Simulation summary

At the r2SCAN on HSE06 geometries level, Cr on Ge's site in rutile GeO2 (space group P42/mnm) (charge 0, spin 1, about D2h symmetry, nucleus: Ge with 6 O at 1.86 to 1.91 Å, 2.87 Å from the atom with the most spin, mean of 2 alike) (remark: the isotropic part lacks core polarization) shows an a_iso(⁷³Ge) of -13.2 MHz and a uniaxial part (A∥ − A_iso)/2 of the Ge-73 hyperfine tensor of -0.30 MHz.
At the optB88-vdW on rev-vdW-DF2 geometries level, an ordered monolayer of the carboxylic acid C13H26O2 (R-COOH → RCOO* + ½ H2, R = dodecyl) on bare Ir(111) substrate (surface density 4.49 molecules per nm², 2 in each cell) (remark: not checked against measurements; noisy by about 0.05 eV) shows a work function of the unfunctionalized surface of 5.77 eV.
At the HSE06 ΔSCF on r2SCAN+rVV10 geometries level, an O atom (in a molecule with no bond to the surface; bonded to P; accepting 2 H bonds from O) of intact adsorbed BuPO3H2 on hydroxyl-covered (0001) face of alpha-Al2O3 bearing 15.3 bridged OH groups per square nanometre (surface concentration Γ = 0.73 nm⁻²) (remark: not checked against measurements) shows a core-level O 1s binding-energy shift (relative to O bonded to P in gaseous BuPO3H2) of -1.53 eV.
At the r2SCAN+rVV10 level, t-Hf0.5Zr0.5O2:Al (P42/nmc) with 12.5% Al on the cation sublattice and 3.12% charge-compensating V_O on the O sublattice (0% biaxial strain relative to the polar phase's (001) plane, lowest-energy orientation for this phase, one Hf14Zr14Al4O62 SQS cell) (remark: this method missed its lab check; a more distorted form of the stress-free polar phase is lower; the tetragonal cell is distorted, and is tetragonal only on average) shows a ΔE relative to the polar Pca2_1 film of -50.7 meV per formula unit.
At the DFT (r2SCAN) level, an O atom (bonded to 4 Zn; 3.51 Å from the defect) at an O vacancy holding one H (charge +1; as H on metal; the missing O was bonded to 1 In and 3 Zn; nearest metals In at 2.0 Å, Zn at 2.1 Å, Zn at 2.3 Å, Zn at 3.1 Å and Zn at 3.2 Å) in amorphous In-Zn-O with In:Zn = 1:5 (remark: such values missed their lab check; a learned potential made the glass) shows a C_Q (e²qQ/h) of ¹⁷O of -2.96 MHz and a η_Q of 0.64.
According to LAK with a full core hole on r2SCAN geometries, an O atom (of a hydroxyl; neighbours Ga at 1.92 Å (which has 4 O), Zn at 2.01 Å (4 O), Zn at 2.18 Å (4 O); H at 0.985 Å; 0.98 Å from the defect) at interstitial H (charge +1; as a hydroxyl; nearest metals Ga at 2.4 Å, Zn at 2.5 Å, Ga at 2.7 Å, Ga at 2.8 Å and Zn at 2.8 Å) in amorphous Ga-Zn oxide (Ga:Zn = 2:1) (1 eV broadening, energy scale calibrated to ZnO's measured peak) (remark: such values missed their lab check; a learned potential made the glass) has an onset energy of the oxygen K-edge NEXAFS spectrum at the 0.25 Mb level of 534.44 eV, a normalized first moment of the O K-edge XAS spectrum over 528–548 eV of 539.74 eV, a 1st peak energy in O K-XANES (of 2 peaks) of 537.8 eV and an energy of the 2nd of 2 peaks in the O K-edge XANES of 541.1 eV.
According to DFT (r2SCAN), SiGe (F-43m) with V replacing 3.12% of the Ge atoms (7.3×10²⁰ cm⁻³) (long-range-ordered alloy, regularly spaced neutral dopants, constrained to the pristine r2SCAN cell) (remark: not checked against measurements) has a direction-averaged linear strain of the lattice at zero stress of 0.121 %, a Δa/a per unit doping concentration of 1.66 Å^3 and a calculated ΔE_g from dopant-induced strain only of 0.006 eV.
According to HSE06 ΔSCF on r2SCAN geometries, an O atom (neighbours Ga at 1.85 Å (which has 4 O), Ga at 1.90 Å (4 O), Ga at 1.94 Å (3 O); 2.88 Å from the defect) at an O vacancy (charge 0; the missing O was bonded to 2 Ga and 1 Zn; nearest metals Ga at 1.6 Å, Ga at 1.7 Å, Zn at 2.6 Å, Ga at 3.0 Å and Ga at 3.3 Å) in amorphous Ga-Zn-O with Ga:Zn = 5:1 (remark: not checked against measurements; a learned potential made the glass) has an O 1s core-level binding energy shift relative to the O average in the defect-free film of 0.47 eV.